Calculated properties

Formula	Symmetry	System	Functional	Remark	Result	experiment
L12 ScPd3	Pm-3m	-	DFT (PBEsol)	-	electronic density of states near the Fermi level (within about 0.2 eV) 0.666 states/eV per atom; ⟨vF⟩ 3.673 10⁵ m/s; Voigt–Reuss–Hill shear modulus 71.37 GPa; Hill Young's modulus EH 187.7 GPa; elastic tensor component C11 229.0 GPa; elastic tensor component C12 139.0 GPa	-
CSi7	Amm2	-	AM05	-	electronic density of states near the Fermi level (within about 0.2 eV) 0.104 states/eV per atom	-
Ag2CuSn	Fm-3m	-	DFT (r2SCAN)	-	electronic density of states near the Fermi level (within about 0.2 eV) 0.217 states/eV per atom; ⟨vF⟩ 12.13 10⁵ m/s	-
Cu2SeTe	P-6m2	-0.8% strain applied along the [0001] axis	DFT (PBEsol)	-	electronic density of states near the Fermi level (within about 0.2 eV) 0.539 states/eV per atom; ⟨vF⟩ 6.873 10⁵ m/s; strain energy 0.310 meV atom⁻¹; longitudinal stress in uniaxial tension (+) or compression (−) -0.558 GPa	-
Mn2Se3	R-3c	fixed Mn2S3 cell	revTPSS	-	electronic density of states near the Fermi level (within about 0.2 eV) 0.630 states/eV per atom; largest local spin magnetic moment μ_spin 1.701 μ_B	-
Ta2WMo2	I4mm	+1.5% biaxial strain in the (001) plane	WC	-	electronic density of states near the Fermi level (within about 0.2 eV) 0.518 states/eV per atom	-
SnGe	Imm2	+2% strain applied along the [010] axis	DFT (r2SCAN)	-	electronic density of states near the Fermi level (within about 0.2 eV) 0.060 states/eV per atom; strain energy 2.873 meV atom⁻¹; longitudinal stress in uniaxial tension (+) or compression (−) 1.654 GPa	-
rock-salt SiC	Fm-3m	(001)-plane biaxial strain: +3%	WC	-	electronic density of states near the Fermi level (within about 0.2 eV) 0.152 states/eV per atom; ⟨vF⟩ 5.347 10⁵ m/s	-
Nb2BAs	P63/mmc	fixed Nb2CAs cell	DFT (r2SCAN)	-	electronic density of states near the Fermi level (within about 0.2 eV) 0.283 states/eV per atom	-
TiNb3Co4	P4/mmm	(001)-plane biaxial strain: -1%	PW91	-	electronic density of states near the Fermi level (within about 0.2 eV) 0.924 states/eV per atom; spin polarisation of the electronic states near the Fermi level 38.28 %; largest local spin magnetic moment μ_spin 1.308 μ_B	-
L10 NiFe	P4/mmm	-	DFT-LDA	-	electronic density of states near the Fermi level (within about 0.2 eV) 0.742 states/eV per atom; ⟨vF⟩ 3.983 10⁵ m/s; spin polarisation of the electronic states near the Fermi level -4.89 %; largest local spin magnetic moment μ_spin 2.334 μ_B	Fe0.5Ni0.5 (alloy, Fm-3m): ordered moment 2.6 μB (for Fe, neutron diffraction and magnetometry)
Mo2Pt	R32	-	r²SCAN+rVV10	-	electronic density of states near the Fermi level (within about 0.2 eV) 0.766 states/eV per atom	-
SrCu2Ge2	I4/mmm	-	DFT-LDA	-	electronic density of states near the Fermi level (within about 0.2 eV) 0.301 states/eV per atom	-
hexagonal close-packed Mg	-	(0001)-plane biaxial strain: +1%	PW91	-	electronic density of states near the Fermi level (within about 0.2 eV) 0.423 states/eV per atom; ⟨vF⟩ 10.03 10⁵ m/s; strain energy 0.852 meV atom⁻¹; ⟨σ∥⟩ (tension positive) 0.638 GPa	-
Zn4SSe3	Pmm2	at 4 GPa	DFT-LDA	doubtful: the average over energy may be far from the value at the Fermi level itself, and can even change the other way	electronic density of states near the Fermi level (within about 0.2 eV) 0.221 states/eV per atom	-
AuInSn2	P-3m1	-	LAK	-	electronic density of states near the Fermi level (within about 0.2 eV) 0.304 states/eV per atom; ⟨vF⟩ 9.784 10⁵ m/s	-
BaGd	Pm-3m	-	DFT (r2SCAN)	doubtful	electronic density of states near the Fermi level (within about 0.2 eV) 1.126 states/eV per atom; spin polarisation of the electronic states near the Fermi level 10.49 %	-
Y2SbTe2S	P-3m1	-	DFT (PBE)	-	electronic density of states near the Fermi level (within about 0.2 eV) 0.531 states/eV per atom	-
Li2FeTe2	P-4m2	(001)-plane biaxial strain: -1%	DFT (PBE)	not the ground state; doubtful	electronic density of states near the Fermi level (within about 0.2 eV) 0.836 states/eV per atom	-
ReRu9	P-6m2	-	rSCAN	-	electronic density of states near the Fermi level (within about 0.2 eV) 0.760 states/eV per atom	-
TaWCN	Pmn21	-	DFT (PBE)	-	electronic density of states near the Fermi level (within about 0.2 eV) 0.092 states/eV per atom	-
Cs2AuTlI6	P4/mmm	pressure: 8 GPa	PW91	doubtful	electronic density of states near the Fermi level (within about 0.2 eV) 0.177 states/eV per atom	-
Ga2TeSe	R-3m	(11-20)-plane biaxial strain: +1%	DFT (PBEsol)	-	electronic density of states near the Fermi level (within about 0.2 eV) 0.408 states/eV per atom; strain energy 1.340 meV atom⁻¹; ⟨σ∥⟩ (tension positive) 1.059 GPa	-
HfPdSe4	P2/m	(100)-plane biaxial strain: +1%	rev-vdW-DF2	-	electronic density of states near the Fermi level (within about 0.2 eV) 0.262 states/eV per atom; strain energy 1.235 meV atom⁻¹; ⟨σ∥⟩ (tension positive) 0.940 GPa	-
YRu3SnSi	P-6m2	+3.6% biaxial strain in the (0001) plane	RPBE	doubtful	electronic density of states near the Fermi level (within about 0.2 eV) 1.071 states/eV per atom	-
Li6CSe	P-6m2	-	PBEsol+D3(BJ)	-	electronic density of states near the Fermi level (within about 0.2 eV) 0.093 states/eV per atom	-
PtLiGe2	Pnnm	-	DFT (PBEsol)	-	electronic density of states near the Fermi level (within about 0.2 eV) 0.326 states/eV per atom	-
CrMoN2	P-3m1	pressure: 2 GPa	DFT (r2SCAN)	doubtful	electronic density of states near the Fermi level (within about 0.2 eV) 0.634 states/eV per atom; ⟨vF⟩ 4.609 10⁵ m/s	-
La3Al	Pm-3m	on the lattice of La3In	DFT-LDA	-	electronic density of states near the Fermi level (within about 0.2 eV) 1.257 states/eV per atom; ⟨vF⟩ 3.529 10⁵ m/s; Voigt–Reuss–Hill shear modulus 20.20 GPa; Hill Young's modulus EH 51.63 GPa; elastic tensor component C11 58.68 GPa; elastic tensor component C12 28.75 GPa	-
Ti2SiTe6	C2/m	(001)-plane biaxial strain: -1%	r²SCAN+rVV10	-	electronic density of states near the Fermi level (within about 0.2 eV) 0.409 states/eV per atom	-
CSi3	P3m1	-	DFT (PBE)	-	electronic density of states near the Fermi level (within about 0.2 eV) 0.240 states/eV per atom; ⟨vF⟩ 5.398 10⁵ m/s	-
K2AgRuF6	Fm-3m	-	DFT-LDA	-	electronic density of states near the Fermi level (within about 0.2 eV) 0.759 states/eV per atom; spin polarisation of the electronic states near the Fermi level -99.95 %; largest local spin magnetic moment μ_spin 0.796 μ_B	-